| formula | symmetry | system | method | result |
|---|---|---|---|---|
| YPtCu4 | No. 216 | - | DFT-r2SCAN | volumetric mass density 10.45 g/cm3; cohesive energy 4.64 eV/atom; D(EF) 0.67 per eV per atom |
| Co2GaTaS6 | No. 160 | - | r2SCAN+rVV10 | volumetric mass density 5.56 g/cm3; energy above the convex hull of competing phases 45 meV per atom; cohesive energy 4.76 eV/atom; D(EF) 0.17 per eV per atom |
| CaMgCoSnS4 | No. 119 | - | DFT-r2SCAN | volumetric mass density 3.91 g/cm3; energy above the convex hull of competing phases 169 meV per atom; cohesive energy 4.06 eV/atom; D(EF) 0.16 per eV per atom |
| Au2SbO3 | No. 47 | - | r2SCAN+rVV10 | volumetric mass density 10.62 g/cm3; energy above the convex hull of competing phases 296 meV per atom; cohesive energy 3.76 eV/atom; D(EF) 0.16 per eV per atom |
| WNiRu | Ama2 | - | DFT-r2SCAN | volumetric mass density 14.33 g/cm3; energy above the convex hull of competing phases 58 meV per atom; cohesive energy 6.30 eV/atom; D(EF) 0.67 per eV per atom |
| Sr2AgF7 | P21/c | - | DFT-r2SCAN | volumetric mass density 4.81 g/cm3; energy above the convex hull of competing phases 15 meV per atom; cohesive energy 4.28 eV/atom |
| HfB4C2 | No. 139 | - | DFT-r2SCAN | volumetric mass density 7.50 g/cm3; energy above the convex hull of competing phases 681 meV per atom; cohesive energy 6.44 eV/atom; D(EF) 0.24 per eV per atom |
| V2Au3P3 | No. 187 | - | r2SCAN+rVV10 | volumetric mass density 10.52 g/cm3; energy above the convex hull of competing phases 156 meV per atom; cohesive energy 4.33 eV/atom; D(EF) 0.34 per eV per atom |
| CoWBO6 | No. 33 | - | r2SCAN+U | volumetric mass density 6.91 g/cm3; energy above the convex hull of competing phases 172 meV per atom |
| NdAlBi2 | No. 98 | - | DFT-r2SCAN | volumetric mass density 8.41 g/cm3; energy above the convex hull of competing phases 56 meV per atom; D(EF) 0.23 per eV per atom |
| Sc3TiMnP5 | No. 156 | - | r2SCAN+rVV10 | volumetric mass density 3.78 g/cm3; energy above the convex hull of competing phases 41 meV per atom; cohesive energy 5.25 eV/atom; D(EF) 0.27 per eV per atom |
| HfTiMn3Si | No. 186 | - | DFT-r2SCAN | volumetric mass density 8.09 g/cm3; energy above the convex hull of competing phases 35 meV per atom; cohesive energy 4.63 eV/atom; D(EF) 0.59 per eV per atom |
| ScNbO3 | Pbca | - | DFT-r2SCAN | volumetric mass density 5.09 g/cm3; energy above the convex hull of competing phases 57 meV per atom; cohesive energy 6.99 eV/atom |
| ScWP2 | P63mc | - | r2SCAN+rVV10 | volumetric mass density 7.35 g/cm3; energy above the convex hull of competing phases 137 meV per atom; cohesive energy 5.86 eV/atom; D(EF) 0.04 per eV per atom |
| V4CrRh | No. 65 | - | DFT-r2SCAN | volumetric mass density 7.65 g/cm3; cohesive energy 4.81 eV/atom; D(EF) 0.572 per eV per atom |
| In3B4 | No. 12 | - | DFT-r2SCAN | volumetric mass density 5.56 g/cm3; cohesive energy 4.51 eV/atom; D(EF) 0.07 per eV per atom |
| CaVO3F | Pmn21 | no spin | DFT-r2SCAN | volumetric mass density 3.25 g/cm3; cohesive energy 5.84 eV/atom |
| Cu2Ge2MoTe5 | No. 2 | - | r2SCAN+rVV10 | volumetric mass density 6.50 g/cm3; energy above the convex hull of competing phases 53 meV per atom; cohesive energy 3.60 eV/atom; D(EF) 0.24 per eV per atom |
| MgPNS2 | No. 76 | - | r2SCAN+rVV10 | volumetric mass density 1.92 g/cm3; cohesive energy 4.13 eV/atom |
| Ca2MgO3 | No. 31 | - | DFT-r2SCAN | volumetric mass density 3.22 g/cm3; energy above the convex hull of competing phases 59 meV per atom; cohesive energy 5.48 eV/atom |
| Cu5NbO4 | No. 2 | - | DFT-r2SCAN | volumetric mass density 6.11 g/cm3; energy above the convex hull of competing phases 66 meV per atom; cohesive energy 4.90 eV/atom; D(EF) 0.09 per eV per atom |
| SrLa2NiTe5 | No. 11 | - | DFT-r2SCAN | volumetric mass density 6.49 g/cm3; energy above the convex hull of competing phases 127 meV per atom; cohesive energy 4.27 eV/atom; D(EF) 0.18 per eV per atom |
| CuTaWO7 | No. 9 | - | r2SCAN+rVV10 | volumetric mass density 8.12 g/cm3; energy above the convex hull of competing phases 69 meV per atom; cohesive energy 6.21 eV/atom |
| PtHfTeSe6 | No. 11 | - | r2SCAN+rVV10 | volumetric mass density 7.22 g/cm3; energy above the convex hull of competing phases 58 meV per atom; cohesive energy 4.12 eV/atom |
| Pd3C2 | R-3m | - | DFT-r2SCAN | volumetric mass density 10.06 g/cm3; energy above the convex hull of competing phases 274 meV per atom; cohesive energy 5.23 eV/atom; D(EF) 0.43 per eV per atom |
| NaIn2Bi | No. 63 | - | r2SCAN+rVV10 | volumetric mass density 6.98 g/cm3; cohesive energy 2.41 eV/atom; D(EF) 0.345 per eV per atom |
| AgMoPO4F2 | No. 2 | - | r2SCAN+U | volumetric mass density 4.55 g/cm3; energy above the convex hull of competing phases 26 meV per atom; D(EF) 0.03 per eV per atom |
| LaMnSnO5 | P31m | - | r2SCAN+U | volumetric mass density 6.25 g/cm3 |
| Ge3WN6 | No. 2 | no spin | DFT-r2SCAN | volumetric mass density 7.41 g/cm3; cohesive energy 4.89 eV/atom |
| Pd5As3 | No. 44 | - | r2SCAN+rVV10 | volumetric mass density 9.56 g/cm3; energy above the convex hull of competing phases 35 meV per atom; cohesive energy 4.27 eV/atom; D(EF) 0.30 per eV per atom |
| MnNi2Bi | No. 53 | - | r2SCAN+rVV10 | volumetric mass density 8.91 g/cm3; energy above the convex hull of competing phases 59 meV per atom; cohesive energy 4.07 eV/atom; D(EF) 0.39 per eV per atom |
| Sc2Hf2Fe5Co3 | No. 187 | - | DFT-r2SCAN | volumetric mass density 8.76 g/cm3; energy above the convex hull of competing phases 40 meV per atom; cohesive energy 5.10 eV/atom; D(EF) 0.72 per eV per atom |